When (cyclopentadienyl)tris(dimethylamido)hafnium adsorbed on a full inhibitor layer of 1-hexyne (bound by BuCCH → C6H9* + ½ H2; 6.1 per nm²), less one molecule per cell, on clean (111) facet of Cu (lateral cell area 1.48 nm², under 10 Pa of gas) is calculated with transition-state theory on optB88-vdW//r2SCAN+rVV10 (remark: not checked against measurements; with estimated vibrations), the log10 of the equilibrium fractional coverage by the intact molecule, ignoring reactions (250 °C) is -7.0. We ran transition-state theory on optB88-vdW//r2SCAN+rVV10 on AsH3 adsorbed on dried amorphous SiO2, with strained, exposed Si and 1.4 free OH per nm² (1.45 nm² cell, gas at 10 Pa) (remark: not checked against measurements; one patch of a glass that a learned potential made; the slab has a lower form) and found that its log10 of the equilibrium fractional coverage by the intact molecule, ignoring reactions (250 °C) is -7.9. We ran transition-state theory on rev-vdW-DF2//r2SCAN+rVV10 on butanethiol adsorbed on hydroxylated rutile SnO2(110), with 4.7 terminal OH and 4.7 bridging OH per nm² (lateral cell area 1.29 nm², under 10 Pa of gas) (remark: not checked against measurements; sensitive to the slab's thickness) and found that its log10 of the equilibrium fractional coverage by the intact molecule, ignoring reactions (250 °C) is -8.0. We ran transition-state theory on rev-vdW-DF2//r2SCAN+rVV10 on (benzene)(1,3-cyclohexadiene)ruthenium adsorbed on a full inhibitor layer of aniline (bound by aniline → C6H6N* + ½ H2; 1.9 per nm²) on clean (0001) facet of Ru (lateral cell area 1.57 nm², under 10 Pa of gas) (remark: not checked against measurements; with estimated vibrations) and found that its log10 of the equilibrium fractional coverage by the intact molecule, ignoring reactions (250 °C) is -6.5.